Simulation summary

compound	symmetry	case	method	remark	result	experimental value
GeSi2N4	Cc	-3% uniaxial strain along [001]	PBEsol	doubtful	hole mass (harmonic mean over directions) 1.181 m_e	-
rhombohedral Zn4MgO5	R3m, #160	-	PBEsol	-	hole mass (harmonic mean over directions) 0.538 m_e	-
orthorhombic SnHf2SiO8	Cmm2, #35	+1.5% isotropic strain within the (010) plane	PBE	-	hole mass (harmonic mean over directions) 2.026 m_e; mean in-plane stress, positive in tension 7.166 GPa	-
tetragonal Hf2PbBa3O9	P4/mmm, #123	-	r2SCAN	-	hole mass (harmonic mean over directions) 0.633 m_e; shear modulus (Hill average) 95.29 GPa; Young's modulus (Hill average) 237.2 GPa; elastic constant C11 303.3 GPa; elastic constant C12 81.42 GPa	-
trigonal KAgCl2 (potassium dichloroargentate)	P-3m1, #164	-	rSCAN	-	hole mass (harmonic mean over directions) 1.570 m_e	-
BiAs5Se2Te7	-	sheet, at the lattice parameters of BiSb5Se2Te7	BLYP	-	hole mass (harmonic mean over directions) 0.919 m_e	-
cubic NaK2AsCl6	Fm-3m, #225	-	PBE	-	hole mass (harmonic mean over directions) 2.391 m_e	-
tetragonal rutile tin dioxide	-	ε_biax = +1.6% in the (001) plane, all other strains zero	PBE+D3(BJ)	-	hole mass (harmonic mean over directions) 1.488 m_e; energy relative to the unstrained cell 6.428 meV/atom; mean in-plane stress, positive in tension 5.380 GPa	-
GaP	R-3m	+1% biaxial strain in the (11-20) plane, other dimensions held	PBEsol	-	hole mass (harmonic mean over directions) 0.208 m_e; energy relative to the unstrained cell 2.471 meV/atom; mean in-plane stress, positive in tension 1.918 GPa	unstrained GaP (F-43m): hole mass 0.6 m_e (single value)
cubic perovskite yttrium orthoaluminate	-	-	r2SCAN	-	hole mass (harmonic mean over directions) 0.752 m_e	-
trigonal AgKF2	P-3m1, #164	-	r2SCAN	doubtful	hole mass (harmonic mean over directions) 6.804 m_e	-
SrGa2Se4	Cccm	-	LDA	doubtful	hole mass (harmonic mean over directions) 0.654 m_e	-